Computed values

r2SCAN+rVV10 gives triclinic In₂ZrBr₃Cl₃ (P1) a theoretical density of 4.15 g cm⁻³ and a cohesive energy E_c of 3.65 eV/atom. r2SCAN meta-GGA gives rhombohedral Ir₃Te₅Se (R3) a theoretical density of 9.83 g cm⁻³, an energy relative to the most stable decomposition products of 60 meV/atom, a cohesive energy E_c of 4.22 eV/atom and a total density of states (TDOS) at E_F of 0.65 per eV per atom.